{"formula": "Fe2TeSO8F2", "sg": "C2", "xc": "GGA-PBEsol", "remark": "not the ground state", "average bond length from S to its 4 closest atoms [Å]": 1.488}
{"formula": "Gd3LaO6", "sg": "Pm", "case": "point defect v(O)^0 (site 4 of 6), 30-atom supercell", "xc": "GGA-PBE", "displacement d_max of the most displaced host atom [Å]": 0.084}
{"formula": "MoBaAsPO8", "sg": "Cm", "xc": "SevenNet-l3i5 (machine-learned potential)", "mean atomic volume [Å3/atom]": 15.5}
{"formula": "HfTiCN(110) surface", "sg": "P4/mmm", "case": "4.5 Å thick film", "xc": "PET-OMat-S (machine-learned potential)", "surface formation energy [J/m2]": 1.38}
{"formula": "SC16 aluminium arsenide", "case": "point defect v(As)^0, 32-atom supercell", "xc": "GGA-PBE", "largest single-site spin moment (m_max) [μB]": 0.044}
{"formula": "GeS2O6", "sg": "P21/c", "xc": "GGA-PBE", "formation energy per atom [eV/atom]": -1.22}
{"formula": "Ni8GeSi3", "sg": "Pm", "case": "Zn substituting for Ni (site 5 of 8), 1 in 16", "xc": "SevenNet-0 (machine-learned potential)", "ΔE_sub [eV]": 0.75}
{"formula": "ordered SnS1.5Se0.5", "sg": "Pmn21", "xc": "PET-OMat-S+D3(BJ) (machine-learned potential)", "mean atomic volume [Å3/atom]": 23.5}
{"formula": "InBiMnTe4", "sg": "R3m", "case": "freestanding sheet, 2-layer", "xc": "LDA", "remark": "doubtful", "WF [eV]": 5.17}
{"formula": "carborundum", "sg": "Cmmm", "case": "point defect C(Si)^0, carbon-rich, 28 atoms/cell", "xc": "PBE+D3(BJ)", "defect formation enthalpy ΔH_f [eV]": 1.96}
{"formula": "WTiO4", "sg": "Cmmm", "xc": "GGA-PBEsol", "average DOS within approximately ±0.2 eV of the Fermi level [states/eV per atom]": 0.587}
{"formula": "Pb2SSe", "sg": "P4/mmm", "case": "(110) surface, 11.9 Å film", "xc": "LDA", "electron affinity (EA) [eV]": 3.69}
{"formula": "w-boron nitride(10-10) surface", "case": "6.6 Å thick film", "experiment": "bulk BN (hexagonal, P63/mmc): band gap 5.95 eV", "xc": "non-SCC DFTB+LJ (tight binding)", "calculated bandgap energy [eV]": 3.79}
{"formula": "BiNiLu", "sg": "I-4m2", "case": "point defect Pb(Bi), (001)-oriented, in-plane biaxial strain of -1%, 1 of 8 sites doped", "xc": "TPSS", "calculated E_gap (HOMO-LUMO) [eV]": 0.000}
{"formula": "WNbSi4", "case": "slab cut parallel to the (100) plane, film thickness ca. 8 Å, Miller indices {001} in the underlying tetragonal lattice, As substitution at the outermost Si positions", "xc": "LDA", "calculated bandgap energy [eV]": 0.00}
{"formula": "TiSc2N3", "sg": "Immm", "xc": "PET-OMAD-S (machine-learned potential)", "mean atomic volume [Å3/atom]": 10.4}
{"formula": "Ti2HfN3", "sg": "P-3m1", "xc": "SevenNet-l3i5 (machine-learned potential)", "frequency of the lowest Γ-point optical mode (negative values denote imaginary frequencies) [cm⁻¹]": 123.9}
{"formula": "Sc2AlN3", "sg": "I4/mmm", "case": "(001) surface, 6.5 Å film", "xc": "LDA", "electron affinity (EA) [eV]": 2.76}
{"formula": "ordered In0.25Ga0.25Al0.5Sb", "sg": "Cm", "xc": "MACE-MPA-0 (machine-learned potential)", "Debye temperature from elastic constants [K]": 230.6}
{"formula": "Pb3NiP4(100) surface", "sg": "I-42m", "case": "5.9 Å thick film", "xc": "GGA-PBE", "average DOS within approximately ±0.2 eV of the Fermi level [states/eV per atom]": 0.680}
{"formula": "c-titanium disulphide(001) surface", "case": "12.0 Å thick film", "xc": "PET-OMat-S+D3(BJ) (machine-learned potential)", "surface formation energy [J/m2]": 0.69}
{"formula": "ordered WSe1.25S0.75", "sg": "Cm", "case": "point defect v(S)^0 (site 1 of 3), 24-atom supercell, elemental reference states", "xc": "LDA", "remark": "doubtful: it includes the strain energy of another functional's geometry", "defect formation enthalpy ΔH_f [eV]": 4.01}
{"formula": "Sc2InN3(010) surface", "sg": "Immm", "case": "9.1 Å thick film", "xc": "LDA", "surface formation energy [J/m2]": 1.26}
{"formula": "ReMoW2Se4S4", "case": "freestanding sheet", "xc": "GGA-PBE", "remark": "doubtful", "average DOS within approximately ±0.4 eV of the Fermi level [states/eV per atom]": 0.353, "spin polarisation near the Fermi level [%]": 18.76}